DFT results

Task: estimate the G0W0 with spin-orbit coupling result for orthorhombic BiInCs2H2 (No. 44).
Answer: theoretical energy gap 1.82 eV

Task: estimate the hybrid DFT (HSE06) result for triclinic Ca2CN2F2 (No. 2).
Answer: theoretical energy gap 5.15 eV